Calculated properties

At the rSCAN level, Cu (I4/mmm) (at 9 GPa) (remark: doubtful: it includes the strain energy of another functional's geometry) shows a H − H$_{hcp}$ of 27.71 meV atom⁻¹.